PBE gives GaAl3N4 [Cm] (remark: doubtful: it includes the strain energy of another functional's geometry) an energy difference ΔE with respect to the Pm arrangement having 33% dissimilar-atom pairs of 0.559 meV/atom. MACE-MPA-0 (machine-learned potential) gives Ge4SSeTe2 [#6] (Pm order with 17% unlike pairs) (remark: doubtful: it includes the strain energy of another functional's geometry) an energy difference ΔE with respect to the Pm arrangement having 33% dissimilar-atom pairs of 1.455 meV/atom.